Computed values

PET-MAD-S 1.6 (machine-learned potential) predicts that pentacopper silicide (C2/m) (remark: without LO-TO splitting) has a highest optical phonon frequency at Γ of 287 1/cm. PBEsol predicts that BaCaAg2Te2F2 (P4mm) has a hole conductivity effective mass (directional harmonic mean) of 0.410 m₀. HSE06 gives HfCuSn (P63/mmc) an enthalpy of formation of -0.3 eV atom⁻¹. PBEsol gives CaGeTe2 (P4/mmm) a minimum optical phonon frequency ω_min at the Γ point (imaginary modes negative) of -99.11 1/cm. PBEsol predicts that NiRuAl3 (Cmcm) has an electronic DOS in a window of about ±0.4 eV centered on the Fermi energy of 0.495 states/eV per atom and a relative energy E_rel (reference: Cmmm ordering) of 19.15 meV/atom. LDA predicts that CoRhAu (P4/nmm) has an electronic DOS in a window of about ±0.2 eV centered on the Fermi energy of 1.355 states/eV per atom, a spin polarisation of the electronic states near the Fermi level of -18.47 %, a largest on-site spin moment of 1.590 μ_B, a spin-orbit-induced magnetic anisotropy energy (positive for an easy axis) of 0.022 meV/atom, a K_MCA (> 0 for an easy axis) of 0.253 MJ/m³ and a local orbital moment on the most magnetic species of 0.067 μ_B. GLLB-SC predicts that GaAl3As2P2 (Pm) (-4.5% [010] uniaxial strain) has a calculated energy band gap of 1.8 eV. HSE06 gives Ca2AuO2Cl (R-3m) a cell parameter a of 3.764 angstrom, a lattice parameter c of 27.96 angstrom, a calculated density of 5.005 g/cc, an average distance from each atom to its closest neighbor of 2.255 angstrom, a shortest Ca–neighbor distance in the first coordination shell of 2.249 angstrom and a maximum first-shell Ca–neighbour separation r_max of 2.249 angstrom.